WFe3 in Immm | DFT-r2SCAN | formation energy from the elements 0.1 eV per atom
Al in Im3̄m | DFT-r2SCAN | formation energy from the elements 0.1 eV per atom
C₁₄H₁₃N₃OS in P1̄ | r²SCAN+rVV10 | formation energy from the elements -0.1 eV per atom
RbBeRhSe3 in Cmcm | DFT-r2SCAN | formation energy from the elements -0.8 eV per atom
Sr₃Zn₃Ga in C2/m | DFT-r2SCAN | formation energy from the elements -0.3 eV per atom
ScMg₄Zn₇ in P3m1 | DFT-r2SCAN | formation energy from the elements -0.2 eV per atom
ZnInGaTe₂Se₂ in C2 | r²SCAN+rVV10 | formation energy from the elements -0.6 eV per atom
C₂₂H₈F₈I₄ in P1̄ | r²SCAN+rVV10 | formation energy from the elements -0.3 eV per atom
La₂MgIn in Fm3̄m | DFT-r2SCAN | formation energy from the elements -0.4 eV per atom
ordered Ti₂Ga₀.₅Al₀.₅O in P6̄m2 | DFT-r2SCAN | formation energy from the elements -1.6 eV per atom
BaIn₆Bi₂ in P4/mmm | r²SCAN+rVV10 | formation energy from the elements -0.2 eV per atom
CoNi₂InN in P4/mmm | DFT-r2SCAN | formation energy from the elements -0.1 eV per atom